Calculated properties

r2SCAN+rVV10 predicts that zinc- and germanium-codoped wurtzite GaN, with 8.33% and 8.33% of cation sites occupied, respectively (no applied stress, one quasirandom Ga40Zn4Ge4N48 supercell, single-domain homogeneous reversal by way of the h-BN-type structure) has a transition-state volume per cation of 22.19 Å3, a (c/a)_TS of 1.422 and a calculated Eg (at the transition state) of 1.60 eV. r2SCAN ΔSCF on r2SCAN+rVV10 geometries predicts that a Cl atom (in AlClHO; bonded to Al; accepting an H bond from O) of the adsorbed product of the step O-AlCl2* + H2O → O-AlCl(OH)* + HCl (earlier: AlCl3 monomer binds at O-H and loses Cl as HCl) on hydroxylated hexagonal La2O3(0001), with 10.0 OH per nm² (coverage 0.83 per nm²) (remark: not checked against measurements; one of several forms of this termination; the surface is metastable, as it has a lower form; the product may have lower forms) has an initial-state contribution to the chlorine 2p3/2 chemical shift from chlorine bonded to aluminum in AlCl3 vapour of -2.29 eV. ωB97M-V//ωB97X-D3(BJ) gives the reactant complex of the gas-phase protolysis MoO2(acac)2 + CH3OH → MoO2(CH3O)(acac) + Hacac (singlet; Hacac: acetylacetone (enol), acac: acetylacetonate) (remark: not checked against measurements) an enthalpy minus the summed enthalpies of the isolated reactants, all at 298 K of -35.2 kJ/mol. DD-PBE0 on HSE06 geometries predicts that the Ga(Zn)–Cu(Zn) complex in zincite (OZn) (charge +1, spin 1/2, about C1 symmetry, nucleus: Cu with 4 O at 1.91 to 2.20 Å, part of the defect and with the most spin) (remark: transition-metal guests' couplings missed their lab check; much of the isotropic part may be the PAW potential's error; the orbital term is left out, and may be large) has a ⁶³Cu isotropic hyperfine constant of -238 MHz. DFT-r2SCAN gives a free-standing 2.95 nm thick (10-11) film of Re (P63/mmc) (28 atomic layers, both faces Re-terminated and cut 0.35 Å above the next layer, 300 K, current along [11-2-3]) (remark: not checked against measurements) a width-normalized ballistic conductance at ΔEF = -0.2 eV of 30.4 G₀/nm, a width-normalized ballistic conductance at ΔEF = -0.1 eV of 29.0 G₀/nm, a width-normalized ballistic conductance at ΔEF = +0.1 eV of 24.6 G₀/nm and a width-normalized ballistic conductance at ΔEF = +0.2 eV of 25.4 G₀/nm. HISS gives the F(i)–Li(Zn) complex in GaInO4Zn (No. 10) (cation-ordered cell, M = 1 μB at charge -1, M = 0 μB at charge -2) (remark: the pair isn't bound at some charges; such barriers missed their lab check, and real ones can be far lower) a classical thermal barrier for electron capture from the 1D configuration-coordinate model, starting charge state -1 of 0.02 eV, a Marcus barrier for electron capture in charge state -1 of 0.04 eV and a Marcus activation energy for hole capture by the defect in charge state -2 of 0.04 eV. DFT-PBEsol predicts that diffusion of the pair of substitutional Ru and a vacancy on Cu sites in bulk θ-CuAl2 (remark: not checked against measurements; a path might leave an antisite behind) has an Em of 1.96 eV. LAK on r2SCAN geometries gives a Ga atom (bonded to 5 O; 3.57 Å from the defect) at an O vacancy (charge +2; the missing O was bonded to 3 Ga; nearest metals Ga at 1.8 Å, Ga at 1.9 Å, Ga at 2.6 Å, Ga at 3.2 Å and Ga at 3.3 Å) in Ga-Zn-O in the amorphous phase (Ga:Zn at. ratio 5:1) (remark: such values missed their lab check; a learned potential made the glass; includes a lasting rearrangement of the glass) a ⁷¹Ga quadrupolar coupling constant C_Q of 14.7 MHz.